First-principles data

Formula & Symmetry & Functional & Result \\
\hline
RuNi2Ge4 & R-3m & MACE-MPA-0 (machine-learned potential) & c$_{44}$ 69.37 GPa; ν$_H$ 0.366; polycrystalline longitudinal sound velocity 4.746 km/s; shear sound speed (polycrystalline) 2.180 km/s; Debye temperature from elastic constants 294.2 K \\
ZnIn2S2Se2 & P1 & SCAN+rVV10 & heat of formation -0.75 eV/atom \\
ScHfP$_2$ & R$\bar{3}$m, No. 166 & PBEsol & bulk resistivity at room temperature 16.3 μΩ cm \\
MgZn2Cl6 & C2/m & r2SCAN+D3(BJ) & crystal density 3.174 g/cm3; average nearest-neighbor distance 2.459 Å; a-axis length 15.54 Å; b-axis lattice constant 3.565 Å; c-axis lattice parameter 7.140 Å; lattice parameter β (conventional cell) 103.4 degrees \\
Ta$_4$WRe & P4/mmm, No. 123 & vdW-DF3-opt1 & D(E) averaged from about 0.2 eV below to about 0.2 eV above E$_F$ 0.661 states/eV per atom \\
Zr$_4$Sn$_2$CN & P$\bar{3}$m1, No. 164 & OFR2 & computed E$_{gap}$ 0.00 eV \\
HfTaWMo & Pmmm, No. 47 & HSE06 & average volume per atom 17.4 Å³/atom \\
SrMn$_2$F$_6$ & P$\bar{3}$1m, No. 162 & r2SCAN & average volume per atom 15.2 Å³/atom \\